DFT results

At the PBE level, MgZrOs2C4 (space group P4mm) (-1% biaxial strain in the (110) plane) shows an average volume per atom of 12.2 Å³/atom.

At the r2SCAN level, CrNiTe2 (space group P-3m1) (uniaxial strain ∥ [11-20]: +3%) (remark: doubtful) shows a D(E) averaged from about 0.2 eV below to about 0.2 eV above E_F of 0.483 states/eV per atom, a ⟨v_F⟩ of 4.034 10⁵ m/s, a DOS spin polarization near E_F of 44.04 % and a maximum spin magnetic moment on a single atom of 3.036 μ_B.

At the HSEsol level, ordered WSe1.5Te0.5 (space group Pmn21) shows a calculated energy band gap of 1.30 eV.

According to PBE, BaZrTe3 (space group P63/mmc) has an average volume per atom of 35.1 Å³/atom.